Computed values

1. a-Ge₂₅Sb₂₀Se₅₅: r2SCAN+rVV10 (remark: a learned potential made the glass; this method failed its lab check; its conductivities tend to be low) thermal conductivity at 300 K from Allen-Feldman theory 0.156 W m-1 K-1, thermal diffusivity α at 300 K 0.116 mm²/s
2. amorphous 95HfO₂–5ZrO₂ (mol%): r2SCAN+rVV10 (remark: a learned potential made the glass; this method failed its lab check; its conductivities tend to be low) thermal conductivity at 300 K from Allen-Feldman theory 0.875 W m-1 K-1, thermal diffusivity α at 300 K 0.341 mm²/s
3. amorphous 87.6SiO₂–12.4P₂O₅ (mol%): r2SCAN+rVV10 (remark: a learned potential made the glass; this method failed its lab check; its conductivities tend to be low) thermal conductivity at 300 K from Allen-Feldman theory 0.890 W m-1 K-1, thermal diffusivity α at 300 K 0.523 mm²/s
4. a-Sb₁₆Te₇₆Se₈: r2SCAN+rVV10 (remark: a learned potential made the glass; this method failed its lab check; its conductivities tend to be low) thermal conductivity at 300 K from Allen-Feldman theory 0.158 W m-1 K-1, thermal diffusivity α at 300 K 0.137 mm²/s
5. amorphous Sn52Ga27In11Zn10 oxide: r2SCAN+rVV10 (remark: a learned potential made the glass; this method failed its lab check; its conductivities tend to be low) thermal conductivity at 300 K from Allen-Feldman theory 0.814 W m-1 K-1, thermal diffusivity α at 300 K 0.323 mm²/s
6. a-Si₃₇Ge₂₃Te₄₀: r2SCAN+rVV10 (remark: a learned potential made the glass; this method failed its lab check; its conductivities tend to be low) thermal conductivity at 300 K from Allen-Feldman theory 0.158 W m-1 K-1, thermal diffusivity α at 300 K 0.123 mm²/s
7. amorphous Ge46In16Se38: r2SCAN+rVV10 (remark: a learned potential made the glass; this method failed its lab check; its conductivities tend to be low) thermal conductivity at 300 K from Allen-Feldman theory 0.235 W m-1 K-1, thermal diffusivity α at 300 K 0.153 mm²/s
8. a-Ge₂₄Sb₈Te₆₈: r2SCAN+rVV10 (remark: a learned potential made the glass; this method failed its lab check; its conductivities tend to be low) thermal conductivity at 300 K from Allen-Feldman theory 0.132 W m-1 K-1, thermal diffusivity α at 300 K 0.113 mm²/s
9. amorphous 53.8In₂O₃–27.7SnO₂–18.5WO₃ (mol%): r2SCAN+rVV10 (remark: a learned potential made the glass; this method failed its lab check; its conductivities tend to be low) thermal conductivity at 300 K from Allen-Feldman theory 0.762 W m-1 K-1, thermal diffusivity α at 300 K 0.308 mm²/s
10. amorphous Ge31Se53Te16: r2SCAN+rVV10 (remark: a learned potential made the glass; this method failed its lab check; its conductivities tend to be low) thermal conductivity at 300 K from Allen-Feldman theory 0.149 W m-1 K-1, thermal diffusivity α at 300 K 0.118 mm²/s
11. a-Ge₇Se₅₅Te₃₈: r2SCAN+rVV10 (remark: a learned potential made the glass; this method failed its lab check; its conductivities tend to be low) thermal conductivity at 300 K from Allen-Feldman theory 0.132 W m-1 K-1, thermal diffusivity α at 300 K 0.108 mm²/s
12. amorphous In48Zn26Zr26 oxide: r2SCAN+rVV10 (remark: a learned potential made the glass; this method failed its lab check; its conductivities tend to be low) thermal conductivity at 300 K from Allen-Feldman theory 0.847 W m-1 K-1, thermal diffusivity α at 300 K 0.336 mm²/s
13. amorphous 90.5Ga₂O₃–9.5MgO (mol%): r2SCAN+rVV10 (remark: a learned potential made the glass; this method failed its lab check; its conductivities tend to be low) thermal conductivity at 300 K from Allen-Feldman theory 0.906 W m-1 K-1, thermal diffusivity α at 300 K 0.352 mm²/s
14. a-Si₃₇Se₆₃: r2SCAN+rVV10 (remark: a learned potential made the glass; this method failed its lab check; its conductivities tend to be low) thermal conductivity at 300 K from Allen-Feldman theory 0.173 W m-1 K-1, thermal diffusivity α at 300 K 0.143 mm²/s
15. a-Ge₄₀Se₅₂Te₈: r2SCAN+rVV10 (remark: a learned potential made the glass; this method failed its lab check; its conductivities tend to be low) thermal conductivity at 300 K from Allen-Feldman theory 0.163 W m-1 K-1, thermal diffusivity α at 300 K 0.119 mm²/s
16. amorphous 25.2La₂O₃–18.7Sc₂O₃–33.1TiO₂–23ZrO₂ (mol%): r2SCAN+rVV10 (remark: a learned potential made the glass; this method failed its lab check; its conductivities tend to be low) thermal conductivity at 300 K from Allen-Feldman theory 0.865 W m-1 K-1, thermal diffusivity α at 300 K 0.366 mm²/s